Computed values

The reaction SiH3CH3(g) → SiH2CH3* + H* (dissociative adsorption) at the two atoms of one dimer (bare Si and bare Si) on clean Si(001)-(2×1) under +3.0% biaxial strain (2.51 nm² surface cell) was studied in transition-state theory on r²SCAN+rVV10 (remark: this method missed its lab check on barriers), where its log10 of the rate of crossing the barrier in s⁻¹ (from the gas at 1 Torr, per free site, 400 °C) equals 4.1, its log10 of the rate of crossing the barrier in s⁻¹ (from the gas at 1 Torr, per free site, 600 °C) equals 3.6, its log10 of the rate of crossing the barrier in s⁻¹ (from the gas at 1 Torr, per free site, 800 °C) equals 3.4, its log10 of the rate of crossing the barrier in s⁻¹ (from the gas at 1 Torr, per free site, 1000 °C) equals 3.2, its log10 of the rate constant of crossing the barrier in s⁻¹ (from the adsorbed state, 400 °C) equals 10.6 and its log10 of the rate constant of crossing the barrier in s⁻¹ (from the adsorbed state, 600 °C) equals 11.0.

Within r²SCAN+rVV10, a free-standing (001) film of 6 cation layers cut from polar orthorhombic (Pca21) HfO2 (polar axis c, 1×2 cell, with 2 × (OH⁻ added on the positive face and H⁺ added on the negative face), doped with 1 Nb for Hf and 1 N for O per 52 Å² cell, dopants in the outermost cation layer at the polarization's negative face) (remark: not checked against measurements) is found to have a solution energy (taking up monoclinic NbON and giving off monoclinic HfO2) of -0.584 eV per Nb.